Formula	Symmetry	Case	Theory	Result
beta-Ga2O3	C2/m	complex formed by a zinc atom occupying a gallium lattice site and a zinc atom occupying a gallium lattice site, charge -1, spin 1/2, on the Ga site with 4 O at a mean 1.84 Å and the Ga site with 4 O at a mean 1.84 Å, about Cs symmetry, nucleus: Ga with 4 O at 1.83 to 1.87 Å, 3.55 Å from the atom with the most spin, mean of 2 alike	HSE06	quadrupole coupling eQVzz/h of ⁶⁹Ga 14.7 MHz; field-gradient asymmetry η 0.50; net spin on the atom (in its Voronoi cell) -0.001 electrons
wurtzite GaN	P63mc	Ca on Ga's site next to Mg on Ga's site, charge 0, spin 1, about C1 symmetry, nucleus: Ga with 4 N at 1.93 to 1.95 Å, 5.38 Å from the atom with the most spin	HSE06	quadrupole coupling eQVzz/h of ⁶⁹Ga 21.2 MHz; field-gradient asymmetry η 0.19; net spin on the atom (in its Voronoi cell) -0.008 electrons; net s spin on the atom (in its PAW sphere) -0.006 electrons; net p spin on the atom (in its PAW sphere) -0.012 electrons; net d spin on the atom (in its PAW sphere) 0.009 electrons